Computed values

C (space group Fd-3m), vanadium (V, which isn't a vacancy) on C's site, charge -1, spin 1, about Td symmetry, nucleus: V with 12 C at 1.82 to 2.57 Å, part of the defect and with the most spin | DFT-HSE06 (remark: transition-metal guests' couplings missed their lab check; the orbital term is left out, and may be large) | axial anisotropy (A∥ − A_iso)/2 of the ⁵¹V hyperfine tensor: 0.00 MHz